Computed values

Compound; System; Method; Remark; Result
bare hex-La₂O₃(0001); "etch step *LaF + HF(g) → *LaF-F + H (on 1 O) (HF splitting its H-F bond; once the site has reacted with 1 HF), lateral cell size: 1.20 nm²"; HSE06-D3(BJ)//r²SCAN+rVV10; not checked against measurements; "energy change on forming the product from the separated reactants -1.66 eV; lowest-energy-product ΔE for the same dissociation, from separated reactants, bonding may differ from the equation -2.05 eV"
the reaction MoO2(acac)2* → MoO(acac)2* + O* on Mo(321); acac: acetylacetonate; rev-vdW-DF2; this method puts whole depositions too far uphill; reaction energy at infinite separation of the adsorbed species -1.41 eV
Ru(CH₂C(CH)CH₂)* → Ru* + CH₂C(CH)CH₂* on RuAl(110) (mixed Al/Ru termination); -; optB88-vdW//rev-vdW-DF2; this method puts whole depositions too far uphill; reaction energy at infinite separation of the adsorbed species 0.56 eV
reaction HfCp2(NH)* → HfCp(NH)* + (Cp)* on Hf/N-terminated HfN(100); -; rev-vdW-DF2; "this method puts whole depositions too far uphill; an adsorbate's ring lies on the surface, and has nearly left its metal"; reaction energy at infinite separation of the adsorbed species -0.21 eV
breakdown of SiCl₃N(CH₃)₂ already adsorbed on Co/Si-terminated CoSi₂(110) into N(CH₃)₂* and SiCl₃*; -; optB88-vdW//rev-vdW-DF2; not checked against measurements; reaction energy at infinite separation of the adsorbed species -0.86 eV
Langmuir–Hinshelwood step TiI* + H* → Ti* + HI* on the Si/Ti-terminated (0001) face of Ti₅Si₃; -; RPBE//rev-vdW-DF2; "this method puts whole depositions too far uphill; the program warned about an electronic state"; reaction energy at infinite separation of the adsorbed species 3.09 eV
reaction Co(CH3CH(CH2)CH3)(tmeda)Cl* → Co(CH3C(CH2)CH3)(tmeda)Cl* + H* on Al/Co-terminated CoAl(110); tmeda: tetramethylethylenediamine; RPBE//rev-vdW-DF2; "this method puts whole depositions too far uphill; a bond is so stretched that an adsorbate may be little more than its pieces"; reaction energy at infinite separation of the adsorbed species 0.41 eV
amorphous Si2N2O; reaction Si-O + CH3OH → Si-OCH3 + H-O of one molecule with one Si-O bond, mean over 3 typical bonds; rev-vdW-DF2 on r²SCAN+rVV10 geometries; "the same calculation in r2SCAN+rVV10 missed its lab check on reaction energies; a learned potential made the glass; at some sites the attacked bond doesn't fully break"; energy of reaction from the separated gas molecule and glass, negative when energetically favored 2.34 eV
(101̄0) surface of AlN with one NH₂ bonded to each outermost aluminum atom and one H to each outermost nitrogen atom; "etch step *Al + *NH2 + HCl(g) → *Al-Cl + NH3(g) (HCl turning NH2 into NH3; once the site has reacted with 1 HCl), lateral cell size: 0.93 nm²"; rev-vdW-DF2//r²SCAN+rVV10; "not checked against measurements; other bonds change too"; net energy change from separated reactants to separated products at the best site located -0.19 eV
borophosphosilicate glass (Si₂₈B₆P₄O₇₅, B:P:Si = 3:2:14); reaction Si-O + HBr → Si-Br + H-O of one molecule with one Si-O bond, one 1.6 Å bond screened for low product energy, nearest neighbours 4 O for the attacked Si and 1 B plus 1 Si for the leaving O, whose bond angle is 140°; r²SCAN on r²SCAN+rVV10 geometries; "the same calculation in r2SCAN+rVV10 missed its lab check on reaction energies; the glass is a bond-switching model"; energy of reaction from the separated gas molecule and glass, negative when energetically favored 0.15 eV
H/Si(100)-(2×1) with H-Si-Si-H dimers; "etch step (*Si)2(*SiH)SiH + H2O2(g) → (*Si)(*SiH)SiH(OH) + *Si(OH) (H2O2 breaking the Si-Si back bond; biaxially strained by +2%), lateral cell size: 1.23 nm²"; rev-vdW-DF2//r²SCAN+rVV10; not checked against measurements; energy change on forming the product from the separated reactants -4.03 eV
cyclo[CCH₂CH₂CHCHCH₂CHCH]_ad + O_ad → cyclo[CCH₂CH₂CHCCH₂CHCH]_ad + OH_ad on the (100) surface of Rh; -; rev-vdW-DF2; not checked against measurements; reaction energy at infinite separation of the adsorbed species -0.26 eV